Calculated properties

PBEsol gives the band of the skeletal bend at B bonded to two F and Mo (the lower in wavenumber of 2 such; one mode per cell) at the reacting site before the step F* + BF2* → BF3 (earlier: BF3 dissociates at its bond to F) on bare Mo(110) (1.1 nm² cell) (remark: not checked against measurements) an infrared intensity (per cell, field normal to the surface) of 0.1 km/mol.
r2SCAN+rVV10 predicts that the band of the Ti-Cl stretch of Cl bonded to Ti (one mode per cell) at the reacting site before the step TiCl3* → TiCl2* + Cl* (earlier: TiCl4 dissociates at its bond to Cl) on uncovered (111) face of rhodium (cell area 1.0 nm²) (remark: not checked against measurements) has an infrared intensity (per cell, field normal to the surface) of 33 km/mol.
HSE06 predicts that a complex of substitutional N on the O site and substitutional Ta on the Hf site in monoclinic hafnium dioxide in P2_1/c, no. 14 (ground-state structure at each charge state q) (remark: the pair may not be bound; the supercell may bias an open shell's anisotropy; not checked against measurements) has a slope of the formation energy with tensile biaxial strain in the (001) plane (charge +3, Fermi level at the valence band top) of 59 meV/% and a slope of the formation energy with tensile strain under uniaxial stress along [100] (charge +3, Fermi level at the valence band top) of 56 meV/%.
r2SCAN+rVV10 gives the band of the antisymmetric deformation of CH3 bonded to Si (6 modes per cell) at the reacting site before the step O-SiMe3* + AlMe2(OiPr) → O-AlMe(OiPr)* + SiMe4 (earlier: SiMe3(NMe2) binds at O-H and loses NMe2 as HNMe2) on α-cristobalite SiO2(101) with a single-silanol density of 4.9 nm⁻² (cell area 1.6 nm²) (remark: not checked against measurements) an infrared intensity (per cell, field normal to the surface) of 9.3 km/mol.
TASK on r2SCAN geometries predicts that BAs (F-43m) with Se on 6.25% of the As sites (2.3×10²¹ cm⁻³) (periodic array of neutral dopants, at the undoped r2SCAN lattice, no spin-orbit coupling) (remark: not checked against measurements) has a number of free electrons per dopant of 1.
r2SCAN+rVV10 on rev-vdW-DF2 geometries predicts that an ordered monolayer of the phosphonic acid C4H11O3P (R-PO(OH)2 → RPO3H* + H*, R = butyl, H* on a surface anion) on unmodified AlN (10-10) surface (2-molecule cell, 4.32 molecules/nm²) (remark: this kind of calculation missed its lab check; such changes were mostly too negative; protons moved, so the layer isn't quite the equation's product; the molecules pull a cation off the surface, and may etch it) has a change in work function on coating (the step in the vacuum level, with no band bending) of -0.68 eV.
r2SCAN+rVV10 predicts that an O vacancy near the interface of SiO2 on the (0001) and (000-1) faces of 4H-SiC (3.1 Å into the amorphous SiO2 from interface 1, the Si face, (0001), of 4H-SiC against SiO2, total charge 0, reaction: Si-Si + HF → Si-F + H-Si) (remark: one path at one site in one model; not checked against measurements) has a forward barrier of 0.57 eV, a reverse barrier of 2.43 eV and a reaction energy (final less initial state) of -1.86 eV.
r2SCAN+rVV10//rev-vdW-DF2 gives the Si3H8(a) + F(a) → SiH3SiH2SiH2(a) + HF(a) reaction on the Si-terminated (10-11) slab of hexagonal MoSi2 (remark: the same calculation in rev-vdW-DF2 missed its lab check; the surface itself rearranges) an activation barrier from the separately adsorbed reactants of 1.57 eV.
r2SCAN gives a Zn atom (bonded to 5 O; 3.86 Å from the defect) at an O vacancy holding one H (charge +1; as H on metal; the missing O was bonded to 3 In and 1 Ga; nearest metals Ga at 1.9 Å, In at 2.3 Å, In at 2.5 Å, In at 2.8 Å and In at 3.5 Å) in amorphous In-Ga-Zn oxide (In:Ga:Zn = 10:1:1) (remark: such values missed their lab check; a learned potential made the glass) a quadrupole coupling C_Q of ⁶⁷Zn of 15.7 MHz and a field-gradient asymmetry η of 0.21.
harmonic transition-state theory on optB88-vdW//rev-vdW-DF2 gives the reaction Ir(MeCp)(cod)* → Ir(MeCp)* + cod* on Ir(111) precovered with 5.6 CO per nm² (1.61 nm² cell, cod: 1,5-cyclooctadiene) (remark: the same calculation in rev-vdW-DF2 missed its lab check on clean surfaces' barriers; a lower path, on which other bonds change too, may exist; DFT didn't follow the whole path; may be too fast, as any rise to the separated fragments isn't counted) a log10 of the forward rate constant in s⁻¹ (200 °C) of -4.8, a log10 of the forward rate constant in s⁻¹ (300 °C) of -1.5, a log10 of the forward rate constant in s⁻¹ (400 °C) of 0.9 and a log10 of the reaction probability per collision from the gas (300 °C, if the layer doesn't block it) of -8.8.
r2SCAN gives a Zn atom (bonded to 4 O; 2.62 Å from the defect) at interstitial H (charge +1; as a hydroxyl; nearest metals Ga at 2.4 Å, Ga at 2.5 Å, Ga at 2.5 Å, Zn at 2.6 Å and In at 3.1 Å) in amorphous In-Ga-Zn oxide (In:Ga:Zn = 1:3:2) (remark: such values missed their lab check; a learned potential made the glass; the sign means little, as η is near 1) a quadrupole coupling C_Q of ⁶⁷Zn of -14.4 MHz and a field-gradient asymmetry η of 0.92.
HSE06 + one-dimensional multiphonon theory predicts that a complex of substitutional B on the Si site and a N vacancy defect in beta-trisilicon tetranitride in P6_3/m, no. 176 (3-fold Si-coordinated N site, mean distance 1.73 Å, total magnetic moment 0 μB for q = +2 and 1 μB for q = +1) (remark: one charge is never the lowest (negative U); such values missed their lab check badly, and real capture can be far faster) has a direct multiphonon capture cross-section at 300 K (hole capture at charge +1) of 1.3e-20 cm², a direct multiphonon capture cross-section at 150 K (hole capture at charge +1) of 9.2e-22 cm², a direct multiphonon capture cross-section at 450 K (hole capture at charge +1) of 4.2e-20 cm², a direct multiphonon capture coefficient at 300 K (hole capture at charge +1) of 1.5e-13 cm³/s and an activation energy of the capture cross-section near 300 K (hole capture at charge +1) of 0.08 eV.
r2SCAN predicts that a free-standing (112) slab, 0.7 nm thick, of tetragonal Al3Hf intermetallic in I4/mmm, no. 139 (TiAl3-type structure, 3-atomic-layer film) has a density of states at the Fermi level of 0.613 states/(eV atom).
r2SCAN on HSE06 geometries gives a complex of substitutional Al on the Hf site and substitutional Ga on the Hf site in HfZrO4 (hafnium zirconate) in Pc, no. 7 (polar orthorhombic phase, Hf and Zr in alternate (001) planes, charge -1, spin 1/2, about C1 symmetry, nucleus: Zr with 7 O at 2.02 to 2.31 Å, 2.22 Å from the atom with the most spin) (remark: this charge is never the stable one; the sign means little, as η is near 1) a quadrupole coupling eQVzz/h of ⁹¹Zr of -31.9 MHz.
r2SCAN on HSE06 geometries gives a complex of substitutional Be on the Si site and substitutional Cl on the C site in 4H-carborundum in P6_3mc, no. 186 (4H polytype, charge 0, spin 1/2, on the hexagonal site of C and the quasi-cubic site of Si, about C1 symmetry, nucleus: C with 4 Si at 1.88 to 1.90 Å, 4.4 Å from the atom with the most spin) (remark: in a test radical the isotropic part was over 25% off the all-electron value) an isotropic ¹³C hyperfine coupling a of 25.2 MHz and an axial ¹³C hyperfine coupling b (A∥ = a + 2b) of 1.54 MHz.
r2SCAN predicts that an O atom (bonded to 3 In and 1 Zn; 3.46 Å from the defect) at interstitial H (charge +1; as a hydroxyl; nearest metals Zn at 2.3 Å, In at 2.6 Å, In at 2.7 Å, In at 2.7 Å and In at 2.8 Å) in amorphous In-Zn oxide (In:Zn = 2:1) (remark: not checked against measurements; a learned potential made the glass; the structure isn't a minimum in HSE06; without the cell's charged background, about 0.2 eV higher per unit of positive charge; with the core hole its sign may differ) has an initial-state O 1s binding-energy shift (relative to its element's mean in the defect-free film) of -0.10 eV and an initial-state O 1s binding-energy shift (relative to the same atom without the defect) of 0.17 eV.
rev-vdW-DF2 on r2SCAN+rVV10 geometries predicts that one Kr atom in amorphous phase of TiSi2O6 (at one cell's bottleneck, in a ring of 3 Ti, 4 Si and 7 O atoms, centred 2.19 Å from the nearest atom of the undisturbed glass, closest contact Kr to O 2.66 Å) (remark: not checked against measurements; a learned potential made the glass; counted from a lower form of the glass) has a barrier to diffusion (highest point of the easiest path through the glass, relative to the lowest site) of 1.96 eV.
r2SCAN gives monoclinic Ga2O3 (gallia) in C2/m, no. 12 (β-gallia structure, lattice parameters b < c < a, monoclinic angle 104°, compressed in the [001] direction with transverse and shear stresses relaxed) a volume change (at 0.8% compressive strain) of -0.3 %, a volume change (at 2% compressive strain) of -0.7 %, a volume change (at 4% compressive strain) of -1.6 %, a volume change (at 6% compressive strain) of -2.6 %, a volume change (at 8% compressive strain) of -3.6 % and a volume change (at 10% compressive strain) of -4.7 %.
r2SCAN-D4//ωB97X-D3(BJ) predicts that the gas-phase dissociative electron attachment e⁻ + Zr(vinyl)(NMe2)3 → Zr(vinyl)(NMe2)2 + NMe2⁻ (remark: not checked against measurements) has a thermochemical threshold energy at 0 K of 3.10 eV.
r2SCAN predicts that a Zn atom (neighbours O at 1.85, 1.89, 2.07 and 2.13 Å; nearest metal Zn at 2.75 Å) in In-Ga-Zn oxide (amorphous, 2:3:1 metal atomic ratio) (pristine structure from quench run 8) (remark: not checked against measurements; a learned potential made the glass) has an initial-state Zn 1s binding-energy shift (relative to its element's mean in the defect-free film) of 0.30 eV.
RPBE//rev-vdW-DF2 predicts that atomic Cl adsorbed on Si-terminated PtSi(011) (axes b < a < c) precovered with 5.1 Cl per nm² (1.58 nm² cell) (remark: the same calculation in rev-vdW-DF2 missed its lab check on clean surfaces; the surface itself rearranges; the layer rearranges into a higher form than its reference, and a lower one may exist) has an adsorption energy (negative if bound) of -1.76 eV and a change in adsorption energy from the clean surface (positive if weaker) of 1.73 eV.
ωB97M-V//ωB97X-D3(BJ) predicts that the gas-phase reaction Ru(C2H5)Cp(CO)2 + Si(O)(OSiH3)2 → Ru(OSi(OSiH3)2(CH2CH3))Cp(CO)2 (second reactant: a molecular model of a silanone, which is an Si=O; surface modeled: silica) has a Eckart tunneling factor at the highest transition state (100 °C) of 1, a Eckart tunneling factor at the highest transition state (200 °C) of 1, a Eckart tunneling factor at the highest transition state (300 °C) of 1 and a Eckart tunneling factor at the highest transition state (400 °C) of 1.
RPBE gives Sn_5 cluster adsorbed on Pt(111) (best structure from the search, no reaction with the substrate) (remark: the same calculation in r2SCAN+rVV10 missed its lab check) a binding energy per atom against isolated adatoms (positive if bound) of -0.31 eV, an energy to detach one atom as an isolated adatom of -0.49 eV, a binding energy per atom against free atoms (positive if bound) of 4.21 eV and an energy to split into adsorbed clusters of 3 and 2 atoms of -0.72 eV.
harmonic transition-state theory on RPBE//rev-vdW-DF2 gives the reaction Al(CH3CH(CH2)CH3)3Cl* + RuCl3* → Al(CH3CH(CH2)CH3)2Cl* + Ru(CH3CH(CH2)CH3)Cl3* on Al/Ru-terminated RuAl(110) a log10 of the forward rate constant in s⁻¹ (200 °C, per site at unit coverages) of 5.5, a log10 of the forward rate constant in s⁻¹ (300 °C, per site at unit coverages) of 6.7, a log10 of the forward rate constant in s⁻¹ (400 °C, per site at unit coverages) of 7.5 and a log10 of the backward rate constant in s⁻¹ (300 °C, per site at unit coverages) of -5.5.